According to PBE, cubic W3Nb (space group Pm-3m, cubic) (remark: doubtful: the cell is unstable against strain in DFT) has a single-crystal elastic constant C11 of -38.93 GPa, a single-crystal elastic constant C12 of 395.9 GPa and a single-crystal elastic constant C44 of -181.3 GPa. At the LDA level, CuPt-ordered In2PAs shows a modulus of rigidity (Hill average) of 30.54 GPa, an aggregate Young's modulus Y (VRH) of 79.05 GPa, a single-crystal elastic constant C11 of 111.4 GPa, a single-crystal elastic constant C12 of 44.17 GPa, a single-crystal elastic constant C13 of 36.51 GPa and a single-crystal elastic constant C33 of 118.7 GPa. At the r²SCAN level, hexagonal ZrSiC2 (space group P63mc, hexagonal) shows a single-crystal elastic constant C13 of 93.36 GPa, a single-crystal elastic constant C33 of 365.9 GPa, a single-crystal elastic constant C44 of 6.31 GPa and a Poisson's ratio (Hill) of 0.422. At the r²SCAN level, tetragonal CoNiAl2 (space group P4/mmm, tetragonal) (at 16 GPa) shows a DOS within ~0.2 eV of EF of 0.475 states/eV per atom and an average vF of 4.256 10⁵ m/s. According to CHGNet 0.3.0 (machine-learned potential), monoclinic Si6C5Ge (space group Cm, monoclinic) (+1.6% uniaxial strain along [001]) has an elastic strain energy of 1.578 meV per atom and a uniaxial normal stress (compression negative) of 2.838 GPa. At the PW91 level, orthorhombic tin (Sn) (space group Immm, orthorhombic) shows a DOS within ~0.4 eV of EF of 0.560 states/eV per atom. At the SevenNet-0 (machine-learned potential) level, orthorhombic CaSrRu2O6 (space group Imm2, orthorhombic) shows a bulk modulus K of 158 GPa. According to PET-OMat-S (machine-learned potential), orthorhombic TiSnO4 (space group Pnc2, orthorhombic) has a V/N of 11.5 Å^3/atom. According to PET-OMat-S (machine-learned potential), rhombohedral Pt4AgPdSn2 (space group R3m, rhombohedral) has a V/N of 17.2 Å^3/atom. According to PBEsol, GaSc3O6 (space group R3) (remark: doubtful) has a direction-averaged hole mass mh (harmonic mean) of 1.553 mₑ. In experiments on BaGeO3 (hexagonal), the density is 4.73 g/cm³. At the r²SCAN level, cubic perovskite barium germanate shows a lattice parameter a of 3.921 angstrom, a density ρ of 7.108 g/cm3, an average nearest-neighbor distance of 2.123 angstrom, a minimum first-shell distance around Ge of 1.960 angstrom and a maximum first-shell Ge–neighbour separation r_max of 1.960 angstrom. According to PBE, 4H-elemental silver (space group P63/mmc, hexagonal) (+4.5% shear strain between [1-100] and [0001]) has a DOS within ~0.2 eV of EF of 0.274 states/eV per atom, an average vF of 13.15 10⁵ m/s and a stress in shear of 1.028 GPa.